First-principles data

| crystal | space group | theory | remark | total magnetic moment per atom [μB/atom] |
|---|---|---|---|---|
| cubic manganese bismuth sulfide Mn3Bi2S2 | I213 | DFT (r2SCAN) | - | 1.57 |
| tetragonal lithium yttrium cobalt carbide Li2Y3CoC3 | P42/mmc | DFT (r2SCAN) | - | 0.00 |
| Rb3W2O8 | C2/m | DFT (r2SCAN) | the magnetic order is undecided | 0.08 |
| cubic lutetium orthoaluminate (LuAlO3) | Ia-3 | DFT (r2SCAN) | - | 0.00 |
| orthorhombic barium cadmium oxide BaCd2O3 | Immm | DFT (r2SCAN) | - | 0.00 |
| cubic Zr5O4N4 | F-43m | DFT (r2SCAN) | - | 0.00 |
| cubic lithium barium strontium hydride Li14Ba8Sr9H48 | Fm-3m | DFT (r2SCAN) | - | 0.00 |
| zinc-blende ZnS | F-43m | r2SCANh | - | 0.00 |
| tetragonal silver gold tantalum telluride AgAu2TaTe4 | P-42m | r2SCAN+rVV10 | - | 0.00 |
| orthorhombic PaON | Pnma | optB86b-vdW | - | 0.00 |
| CaHf3O7 | Cmcm | hybrid DFT (HSE06) | - | 0.00 |
| tetragonal hafnium zirconium selenide HfZrSe | P4/nmm | DFT (r2SCAN) | the magnetic order is undecided | 0.00 |